Calculated properties

Formula & System & Functional & Remark & Result \\
\hline
amorphous In-Ga-Zn-O (In:Ga:Zn = 10:1:1) & In atom (bonded to 5 O at 2.03 to 2.32 Å), undefected host, quenched structure no. 5 & LAK on r2SCAN geometries & such values missed their lab check, which had only other elements; a learned potential made the glass & ¹¹⁵In C_Q 314 MHz \\
amorphous In-Ga-Zn-O (In:Ga:Zn = 3:1:2) & In atom (bonded to 6 O; 3.07 Å from the defect) at an O vacancy holding two H (charge +2; as one H on metal and a hydroxyl; the missing O was bonded to 1 In and 2 Zn; nearest metals Zn at 1.9 Å, Zn at 2.0 Å, In at 2.1 Å, In at 3.3 Å and Ga at 3.4 Å) & LAK on r2SCAN geometries & such values missed their lab check, which had only other elements; a learned potential made the glass & ¹¹⁵In C_Q -280 MHz \\
amorphous In-Ga-Zn-O (In:Ga:Zn = 3:1:1) & In atom (bonded to 5 O and 1 H; to 6 O without the defect; 2.12 Å from the defect) at an O vacancy holding one H (charge +1; as H on metal; the missing O was bonded to 2 In and 2 Zn; nearest metals Zn at 1.9 Å, Zn at 1.9 Å, In at 2.1 Å, In at 2.5 Å and Zn at 3.7 Å) & HSE06 on r2SCAN geometries & such values missed their lab check, which had only other elements; a learned potential made the glass & ¹¹⁵In C_Q -214 MHz \\
amorphous In-Ga-Zn-O (In:Ga:Zn = 4:1:1) & In atom (bonded to 5 O; to 6 O without the defect; 2.67 Å from the defect) at an O vacancy with one H 3.6 Å away (charge -1; as H on metal; the missing O was bonded to 2 In, 1 Ga and 1 Zn; the metals nearest to the vacant site are Zn at 1.8 Å, In at 1.8 Å, Zn at 2.5 Å, In at 2.7 Å and In at 3.5 Å) & HSE06 on r2SCAN geometries & such values missed their lab check, which had only other elements; a learned potential made the glass; it may ionize in a larger cell; metals trap two of the electrons, and in HSE06 such forms are almost never as stable as charge +1 & ¹¹⁵In C_Q 216 MHz \\
amorphous In-Ga-Zn-O (In:Ga:Zn = 3:2:1) & In atom (bonded to 5 O at 2.07 to 2.30 Å) (the 3rd highest in coupling of 3 such), undefected host, quenched structure no. 3 & r2SCAN with semicore states & such values missed their lab check, which had only other elements; a learned potential made the glass & ¹¹⁵In C_Q -297 MHz \\
amorphous In-Ga-Zn-O (In:Ga:Zn = 1:2:1) & In atom (bonded to 5 O at 2.04 to 2.20 Å), undefected host, quenched structure no. 8 & r2SCAN with semicore states & such values missed their lab check, which had only other elements; a learned potential made the glass & ¹¹⁵In C_Q -309 MHz \\
amorphous InGaO_x (In/Ga = 2/1) & In atom (bonded to 5 O at 2.12 to 2.21 Å), undefected host, quenched structure no. 6 & LAK on r2SCAN geometries & such values missed their lab check, which had only other elements; a learned potential made the glass & ¹¹⁵In C_Q 366 MHz \\
amorphous InZnO_x (In/Zn = 5/1) & In atom (with a share of the trapped electrons; neighbours O at 2.10, 2.17 and 2.24 Å; nearest metal In at 2.78 Å; 3.39 Å from the defect) at an O vacancy holding one H (charge -1; as H on metal; the missing O was bonded to 3 In; nearest metals In at 1.9 Å, In at 2.0 Å, In at 3.4 Å, In at 3.5 Å and Zn at 3.5 Å) & HSE06 on r2SCAN geometries & such values missed their lab check, which had only other elements; a learned potential made the glass; it may ionize in a larger cell; metals trap two of the electrons, and in HSE06 such forms are almost never as stable as charge +1; the sign means little, as η is near 1 & ¹¹⁵In C_Q -440 MHz; asymmetry parameter of the nuclear quadrupole interaction 0.95 \\